According to r²SCAN, non-crystalline cobalt-zirconium-phosphorus (60 at.% Co, 15 at.% Zr and 25 at.% P) (remark: a learned potential made the glass; this method failed its lab check) has a vibrational thermal conductivity κ$_{vib}$ (300 K) of 0.67 W/m·K. According to r²SCAN, non-crystalline cobalt-hafnium-boron (66 at.% Co, 16 at.% Hf and 18 at.% B) (remark: a learned potential made the glass; this method failed its lab check) has a vibrational thermal conductivity κ$_{vib}$ (300 K) of 0.62 W/m·K. At the r²SCAN level, non-crystalline iron-chromium-boron (80 at.% Fe, 5 at.% Cr and 15 at.% B) (remark: a learned potential made the glass; this method failed its lab check) shows a vibrational thermal conductivity κ$_{vib}$ (300 K) of 0.95 W/m·K. According to r²SCAN, non-crystalline iron-cobalt-boron (51 at.% Fe, 17 at.% Co and 32 at.% B) (remark: a learned potential made the glass; this method failed its lab check) has a vibrational thermal conductivity κ$_{vib}$ (300 K) of 0.91 W/m·K. According to r²SCAN, non-crystalline cobalt-tantalum-tungsten (68 at.% Co, 20 at.% Ta and 12 at.% W) (remark: a learned potential made the glass; some cells are partly ordered; this method failed its lab check) has a vibrational thermal conductivity κ$_{vib}$ (300 K) of 0.57 W/m·K. At the r²SCAN level, non-crystalline iron-phosphorus (86 at.% Fe and 14 at.% P) (remark: a learned potential made the glass; some cells are partly ordered; this method failed its lab check) shows a vibrational thermal conductivity κ$_{vib}$ (300 K) of 0.92 W/m·K. At the r²SCAN level, manganese-boron-phosphorus glass (60 at.% Mn, 31 at.% B and 9 at.% P) (remark: a learned potential made the glass; this method failed its lab check) shows a vibrational thermal conductivity κ$_{vib}$ (300 K) of 0.72 W/m·K. According to r²SCAN, non-crystalline iron-cobalt-boron-carbon (66 at.% Fe, 8 at.% Co, 17 at.% B and 9 at.% C) (remark: a learned potential made the glass; this method failed its lab check) has a vibrational thermal conductivity κ$_{vib}$ (300 K) of 0.90 W/m·K. According to r²SCAN, amorphous Ni57Fe33B10 (remark: a learned potential made the glass; this method failed its lab check) has a vibrational thermal conductivity κ$_{vib}$ (300 K) of 1 W/m·K. According to r²SCAN, amorphous Co63Ti14Ta12Fe11 (remark: a learned potential made the glass; some cells are partly ordered; this method failed its lab check) has a vibrational thermal conductivity κ$_{vib}$ (300 K) of 0.74 W/m·K. At the r²SCAN level, amorphous Fe75B18Ta7 (remark: a learned potential made the glass; this method failed its lab check) shows a vibrational thermal conductivity κ$_{vib}$ (300 K) of 0.74 W/m·K. At the r²SCAN level, amorphous Co73Fe15B12 (remark: a learned potential made the glass; this method failed its lab check) shows a vibrational thermal conductivity κ$_{vib}$ (300 K) of 0.97 W/m·K. At the r²SCAN level, non-crystalline iron-gallium-boron (62 at.% Fe, 17 at.% Ga and 21 at.% B) (remark: a learned potential made the glass; this method failed its lab check) shows a vibrational thermal conductivity κ$_{vib}$ (300 K) of 0.79 W/m·K. At the r²SCAN level, non-crystalline cobalt-niobium-iron (73 at.% Co, 14 at.% Nb and 13 at.% Fe) (remark: a learned potential made the glass; this method failed its lab check) shows a vibrational thermal conductivity κ$_{vib}$ (300 K) of 0.91 W/m·K.